zinc-blende GaAs (F-43m), vacancy of Ga next to interstitial H, charge 0, spin 1, about Cs symmetry, nucleus: As with 4 Ga at 2.45 to 2.47 Å, 4.06 Å from the atom with the most spin, mean of 2 alike
functional: r2SCAN on HSE06 geometries
remark: the ground state is unsure
⁷⁵As nuclear quadrupole coupling constant: 13.0 MHz
spin density integrated over the atom's Voronoi cell: 0.048 electrons